{"compound": "Sc₄Ag₄Al₃Ga", "space_group": "Imm2", "method": "r2SCAN+rVV10", "remark": "doubtful: the cell and its end members may not have kept one structure", "mixing enthalpy with respect to P6̄m2 ScAgGa and P6̄m2 ScAgAl [meV atom⁻¹]": -1.219}